Computed values

Formula; Space group; Case; Functional; Result
Ag4HF3; Pm-3m; -; WC; hole mass (harmonic mean over directions) 0.529 m_e
TaTiIr₁₀; #47; biaxially strained by +1% in the (001) plane; PET-OMat-S (machine-learned potential); "energy relative to the unstrained cell 4.639 meV/atom; mean in-plane stress, positive in tension 4.934 GPa"